compound & symmetry & system & theory & remark & result \\
\hline
zincblende GaP & F$\bar{4}$3m & P monovacancy adjacent to a Si-for-Ga substitution, defect charge -1, electron spin 1/2, point symmetry ~C1 & HSE06 hybrid DFT & a lower, rearranged state exists & combined contribution of all gallium atoms to the net spin magnetisation 0.60 electrons; combined contribution of all phosphorus atoms to the net spin magnetisation 0.36 electrons; combined contribution of all silicon atoms to the net spin magnetisation 0.05 electrons \\
wurtzite GaN & P63mc & Li on Ga's site next to Zn on Ga's site, charge -1, spin 1, about Cs symmetry & r2SCAN on HSE06 geometries & - & combined contribution of all gallium atoms to the net spin magnetisation -0.04 electrons; combined contribution of all lithium atoms to the net spin magnetisation 0.05 electrons; combined contribution of all nitrogen atoms to the net spin magnetisation 1.96 electrons; combined contribution of all zinc atoms to the net spin magnetisation 0.03 electrons \\